First-principles data

Calculations on CHCHCHC/MoSi$_2$(110) (tetragonal phase, Mo/Si-terminated) with rev-vdW-DF2 yield a q$_{ads}$ (Bader) of -2.54 e, a ΔWF on adsorption, 1.25 nm² per adsorbate of -0.24 eV and an upper end of the adsorbate's harmonic vibrational spectrum of 3042 1/cm.
Calculations on an ordered monolayer of the phosphonic acid C6H6F9O3P (R-PO(OH)2 → RPO3H* + H*, R = 1H,1H,2H,2H-perfluorohexyl, H* on a surface anion) on clean (101) facet of anatase-phase TiO$_2$ with rev-vdW-DF2 (remark: this kind of calculation missed its lab check) yield a packing density with the lowest energy per molecule among 2.07, 2.58 and 3.45 of 2.58 molecules/nm².
With r2SCAN+rVV10//rev-vdW-DF2, we obtain for Al(N(CH3)2)Cl adsorbed on Al/Cu-terminated θ-CuAl2(101) (remark: the same calculation in rev-vdW-DF2 missed its lab check) an energy of formation from Al(s), CH$_4$(g), NH$_3$(g), HCl(g) and H$_2$(g) of -0.96 eV.
With r2SCAN+rVV10, we obtain for Ca-doped wurtzite ZnO with Ca on 25% of cation sites ((0001) film at +1% biaxial strain, one quasi-random Zn36Ca12O48 cell, lowest unconstrained path found for polarization reversal in 48 formula units) a saddle-point volume per cation site of 26.06 Å^3, a ratio of lattice constants c/a at the transition state of 1.525 and a computed band gap (at the transition state) of 1.88 eV.
With harmonic transition-state theory on rev-vdW-DF2, we obtain for BH$_3$(ads) → BH$_2$(ads) + H(ads) on Mo(321) at a Cl precoverage of 7.2 nm⁻² (1.11 nm² cell) (remark: this method missed its lab check on clean surfaces' barriers; the layer rearranges into a higher form than its reference, and a lower one may exist) a log10 of the backward rate constant in site⁻¹ s⁻¹ at 300 °C and unit coverages of 8.4.
With PBEsol ΔSCF on r2SCAN geometries, we obtain for an O atom (bonded to 1 Si at 1.66 Å and 3 Mo at 2.20 to 2.33 Å; 3.7 Å from the defect's centre; 1.7 Å into the amorphous SiO2 from the electrode's outer plane) at interstitial C (0.3 Å outside the electrode's outer plane) in a stack of amorphous SiO2 between Mo(110) electrodes with 1.8 more O per nm² (remark: atoms' shifts narrowly missed their lab check; one small model of the interface; the stack has a lower, rebuilt form; the oxide's binding energies are probably too high) a Fermi-level-referenced O 1s binding energy (calibrated with one measured line) of 531.95 eV.
Calculations on the band of the antisymmetric deformation of CH3 bonded to N (4 modes per cell) at the reacting site after the step SiMe3(NMe2) → SiMe3* + NMe2* on uncovered (111) face of aluminum (1.1 nm² cell) with r2SCAN+rVV10 (remark: such values missed their lab check in r2SCAN+rVV10; the product may have lower forms) yield an intensity-weighted band center in the harmonic approximation of 1480 1/cm and a harmonic freq. (deuterated, H → D) of 1061 1/cm.
With rev-vdW-DF2, we obtain for N absorbed interstitially below the stepped Ru(10-15) surface (the most weakly bound atom of an adsorbed layer of 9.9 N atoms/nm² (10 per cell), with the others left on the surface, most stable site up to 2.15 Å deep) (remark: this method missed its lab check on pure metals; reference state: metastable, as a structure with two adatoms bonded lies lower) an energy with respect to surface-adsorbed N of 0.02 eV.
With r2SCAN on HSE06 geometries, we obtain for Fe on Hf's site in HfZrO4 [Pc] (polar orthorhombic phase, Hf and Zr in alternate (001) planes, charge +1, spin 5/2, about C1 symmetry, nucleus: Zr with 7 O at 2.03 to 2.25 Å, 3.31 Å from the atom with the most spin) (remark: not checked against measurements; a lower, rearranged state exists) a ⁹¹Zr quadrupole coupling constant C$_Q$ of 20.0 MHz.
With r2SCAN+rVV10, we obtain for a surface F atom (bonded to Al, and to Ti of the adsorbate; 0.2 Å below the adsorbate-free surface's top heavy atom; one of 2 alike) beside intact adsorbed TiCl4 on AlN(0001) surface with three F atoms per four surface Al atoms (coverage 1.00 per nm²) (remark: the slab has an unscreened polarization field; a bond of the surface opens) a bonded F–Al distance of 1.72 angstrom and a fluorine–titanium bond distance to the adsorbate of 2.02 angstrom.
Calculations on the gas-phase ion-pair formation e⁻ + TeCl(NMe2) → TeCl⁻ + NMe2⁺ (rearranged) + e⁻ with r2SCAN-D4//ωB97X-D3(BJ) (remark: not checked against measurements) yield a thermochemical threshold at 0 K of 5.54 eV.
With ωB97M-V//ωB97X-D3(BJ), we obtain for gaseous V(NtBu)Cl3 (name: (tert-butylimido)trichlorovanadium) (remark: not checked against measurements; the ion is at best metastable) an adiabatic ionization potential of 9.71 eV.
Calculations on Nb incorporated on the Zr sublattice (Nb$_{\mathrm{Zr}}$) in monoclinic ZrO$_2$ (net spin 1 μB at charge 0 and 2 μB at charge -1) with DD-r2SCAN yield a mass-weighted displacement ΔQ between charge states 0 and -1 of 1.38 amu^½ Å and a largest atom displacement on changing charge state, 0/-1 of 0.13 angstrom.
With LAK on r2SCAN geometries, we obtain for an O atom (bonded to 2 In and 2 Zn; 2.85 Å from the defect) at an O vacancy (charge 0; the missing O was bonded to 3 In and 1 Zn; nearest metals In at 2.0 Å, Zn at 2.4 Å, In at 2.5 Å, In at 2.5 Å and In at 3.0 Å) in amorphous In-Ga-Zn oxide (In:Ga:Zn = 1:3:6) (remark: such values missed their lab check; a learned potential made the glass; it may ionize in a larger cell) an electric quadrupole coupling constant C_Q of the O-17 nucleus of 2.59 MHz.
Calculations on gaseous TeH(NEt2) (name: (diethylamido)hydridotellurium) with G0W0@ωB97X-D3(BJ)//ωB97X-D3(BJ) yield a binding energy of occupied level 1, counted from the highest, with levels of like energy grouped of 8.1 eV.
With rev-vdW-DF2//r2SCAN+rVV10, we obtain for the reaction Pb(HCOO)* + F* → Pb vacancy + PbF(HCOO)(g) at a top Pb atom (originally bonded to 7 F) on β-PbF$_2$(111) slab (1.35 nm² cell) (remark: not checked against measurements; may include a rearrangement of the surface; the vacancy's form may be peculiar to r2SCAN+rVV10) an etch product desorption energy of 2.59 eV.
With r2SCAN ΔSCF on r2SCAN+rVV10 geometries, we obtain for an O atom (in C6H17HfN2O; bonded to H and Hf, and to La of the surface; accepting an H bond from O) of the adsorbed product of the step O-Hf(NEtMe)3* + H2O → O-Hf(NEtMe)2(OH)* + HNEtMe (earlier: Hf(NEtMe)4 binds at O-H and loses NEtMe as HNEtMe) on (0001)-oriented hexagonal La$_2$O$_3$ with a hydroxylated surface carrying 10.0 OH sites per nm² (coverage 0.83 per nm²) (remark: not checked against measurements; one of several forms of this termination; the surface is metastable, as it has a lower form; the product may have lower forms; a little less sure, as it converged slowly) a ΔE$_B$(O 1s) relative to O bound to 2 H in H$_2$O(g) of -5.01 eV and a final-state component ΔE$_{final}$ of the O 1s shift from O bonded to 2 H in H$_2$O gas of -3.19 eV.
Calculations on Sn on Ga's site next to a vacancy of N in wurtzite GaN [P63mc] (in its lowest form at each charge) with HSE (remark: not checked against measurements) yield a formation energy relative to the unstrained crystal at -1.5% hydrostatic volume strain, charge +1, Fermi energy at the valence band edge of 87 meV, a formation energy relative to the unstrained crystal at +1.5% hydrostatic volume strain, charge +1, Fermi energy at the valence band edge of -96 meV, an E$_{form}$(ε$_{biax}$ = +2%) − E$_{form}$(ε$_{biax}$ = 0), (001) plane, q = +1, E$_F$ = E$_V$ of -132 meV, an E$_{form}$(ε = -1%) − E$_{form}$(ε = 0), uniaxial σ ∥ [100], q = +1, E$_F$ = E$_V$, lowest-energy orientation of 15 meV and an E$_{form}$(ε = +1%) − E$_{form}$(ε = 0), uniaxial σ ∥ [100], q = +1, E$_F$ = E$_V$, lowest-energy orientation of -62 meV.
Calculations on P42/nmc-phase Hf$_{0.5}$Zr$_{0.5}$O$_2$ whose cation sites are 6.25% Sr and whose O sites are 3.12% vacant, the vacancies compensating the dopant (clamped to the polar phase's (111) plane at +2% biaxial strain, in its own lowest orientation, one quasi-random Hf15Zr15Sr2O62 cell) with HSE06 on r2SCAN+rVV10 geometries (remark: not checked against measurements; the tetragonal cell is distorted, and is tetragonal only on average) yield an E$_{HOMO}$ − E$_{HOMO}$(polar Pca2_1 film), anion-aligned of 0.03 eV and a CBM relative to the polar Pca21 film's CBM, anion-aligned of 0.30 eV.
Calculations on an In atom (bonded to 5 O at 2.08 to 2.19 Å) in a-In-Zn-O (cation ratio In:Zn = 5:1) (defect-free, quenched sample 5) with HSE06 on r2SCAN geometries (remark: such values missed their lab check, which had only other elements; a learned potential made the glass) yield a ¹¹⁵In quadrupolar coupling constant C_Q of 183 MHz.
With r2SCAN on r2SCAN+rVV10 geometries, we obtain for a surface Ta atom (bonded to 5 N, and to O of the adsorbate; 0.4 Å below the adsorbate-free surface's top heavy atom; one of 2 alike) beside intact adsorbed O3 on structurally distorted (100)-oriented cubic TaN with a bare surface (coverage 0.65 per nm²) (remark: the thin slab distorts; the surface is metastable, as it has a lower form; at best metastable, as a reacted form is lower) a net Bader charge of the tantalum atom in the ground state of 2.04 e and a QTAIM charge of Ta in the presence of the core hole, including the hole's charge of 1.58 e.
With r2SCAN+rVV10, we obtain for Ag(111) slab, initially bare, with O surface coverage of 27.8 atoms per square nanometre (0.86 nm² cell) (remark: a rebuilt layer, which a real surface needn't reach; from a provisional projection; the slab may be too thin) a mean ICOHP before the modification step for the back bonds to silver that remain intact, at a lifted surface silver atom bonded to 2 of the added oxygen atoms of -0.61 eV and a mean ICOHP of the surviving back bonds to silver after modification, for a lifted surface silver atom bonded to 2 of the added oxygen atoms of -0.28 eV.
Calculations on a bilayer of MoSiGeN4 (N-Si-N-Mo-N-Ge-N from the bottom) on MoSiGeN4 (N-Ge-N-Mo-N-Si-N from the bottom) in AbBcBbA BaAcAaB stacking (sites lettered from the bottom, anions in capitals) with HSE06 on r2SCAN+rVV10 geometries (remark: not checked against measurements) yield a computed band gap of 1.85 eV.
With DD-PBE0 on HSE06 geometries, we obtain for Os on Ga's site in beta-Ga2O3 [C2/m] (charge +2, spin 3/2, on the Ga site with 6 O at a mean 2.00 Å, about Cs symmetry, nucleus: Os with 6 O at 1.92 to 2.00 Å, part of the defect and with the most spin) a net spin within the atom's Voronoi cell of 2.104 electrons.
With RPBE + transition-state theory with r2SCAN vibrations, we obtain for Al$_6$Re [Cmcm, orthorhombic] (stoichiometric crystal) (remark: the same calculation in r2SCAN missed its lab check on diffusion in compounds; a lower path may exist) a -d ln D/d(1/k$_{BT}$) at 300 °C, D being the net-transport (not tracer) diffusivity of Al along a of 1.83 eV, a log10 of the mass-transport (non-tracer) diffusion coefficient of Al along the a axis in cm²/s at 100 °C of -27.0, a log10 of the mass-transport (non-tracer) diffusion coefficient of Al along the a axis in cm²/s at 300 °C of -18.3 and a log10 of the mass-transport (non-tracer) diffusion coefficient of Al along the a axis in cm²/s at 400 °C of -16.0.
Calculations on an O atom (neighbours Zn at 1.89 Å (which has 4 O), Ga at 2.06 Å (5 O), In at 2.12 Å (6 O), In at 2.14 Å (6 O)) in amorphous In-Ga-Zn oxide (In:Ga:Zn = 2:3:1) (defect-free, quenched sample 1, rearranged to a lower form, 1 eV broadening, energy scale calibrated to ZnO's measured peak) with r2SCAN with a full core hole (remark: not checked against measurements; a learned potential made the glass) yield an O K-edge XANES peak height (absolute cross section, peak 1 of 4) of 1.06 Mb, a maximum cross-section σ$_{max}$ of O K-edge absorption peak 2 of 4 of 0.73 Mb, an O K-edge NEXAFS cross section at the 3rd of 4 maxima of 0.82 Mb and a σ$_{peak}$ (O K-edge, peak 4 of 4) of 0.66 Mb.
Calculations on the gas-phase protonolysis TS for Nb(CH$_3$)$_3$Cl$_2$ + N$_2$H$_4$ → Nb(NH$_2$NH)(CH$_3$)$_3$Cl + HCl (singlet path) with ωB97X-D3(BJ) yield a length of the developing hydrogen–chlorine bond of 1.49 angstrom and a forming-bond H-Cl Mayer BO of 0.63.
Calculations on decomposition of adsorbed Hf(NH$_3$)I$_4$ to adsorbed HfI$_4$ and adsorbed NH$_3$ on Hf/N-terminated HfN(100) with RPBE//rev-vdW-DF2 (remark: only an estimate, as no saddle converged) yield a forward barrier E$_a$,fwd, referenced to the adsorbed reactant of 0.62 eV.
Calculations on an Al–B defect pair (Al$_{\mathrm{Si}}$–B$_{\mathrm{Si}}$) in zinc blende SiC (3C polytype, charge -1, Cs symmetry, local vibrational mode: the 2nd highest of 2, mainly a stretch of C-B, in a phonon gap) with r²SCAN yield a mode KE fraction on one C (1.74 Å from defect B) of 0.53, a mode kinetic energy fraction on the defect B of 0.18, a mode KE fraction on one C (1.68 Å from defect B) of 0.04 and a mode KE fraction on one C (1.73 Å from defect B) of 0.03.
With r²SCAN, we obtain for BAs (space group F-43m) doped with Be to 1.1×10²¹ cm⁻³ (3.12% substitution of B) (periodic array of neutral dopants, at the undoped r2SCAN lattice, no spin-orbit coupling) (remark: the same calculation in HSE06 missed its lab check) a computed change in E$_g$ with doping (host-like valence edge to host-like conduction edge) of -0.051 eV.
With LAK with a full core hole on r2SCAN geometries, we obtain for an O atom (neighbours Ga at 1.96 Å (which has 5 O), Ga at 1.96 Å (5 O), In at 2.22 Å (5 O)) in amorphous oxide with a metal composition of In:Ga:Zn = 1:4:1 (defect-free, quenched sample 1, 1 eV broadening, energy scale calibrated to ZnO's measured peak) (remark: such values missed their lab check; a learned potential made the glass) a X-ray absorption onset E$_{onset}$ at the O K edge (0.25 Mb criterion) of 531.53 eV, an absorption-weighted mean photon energy ⟨E⟩ at the O K edge from 528 to 548 eV of 538.37 eV, a location of the 1st of 3 maxima in the O K-edge absorption cross-section of 533.9 eV, an absorption peak position E$_{peak}$ at the O K edge (peak 2 of 3) of 537.6 eV and an oxygen K-edge NEXAFS peak position (3rd peak out of 3) of 538.8 eV.
With RPBE on r2SCAN geometries, we obtain for the recoil ejection of H from the surface of clean Ge(100)-p(2×2) buckled-dimer surface after addition of 0.8 HF per nm² (kick along the outward normal to the H atom, which has 1 H-Ge bond to the surface and lies 0.14 Å below the highest atom, 1.28 nm² cell at 0 K) (remark: the same calculation in r2SCAN missed its lab check on differences between elements' cohesive energies) an E$_{removal}$ (neutral H to infinite separation, unrelaxed) of 2.90 eV.